{"compound": "A15 vanadium-gallium", "space_group": "Pm-3n", "method": "PBEsol", "magnetic moment [μB per atom]": 0.15}